1. ordered In₀.₅Ga₀.₅S [I222]: r²SCAN mean electron mass 0.36 m_e
2. ordered Mo₃Ga₀.₅Al₀.₅ [Pm3̄]: AM05 density of states within about 0.2 eV of the Fermi level 0.438 states/eV per atom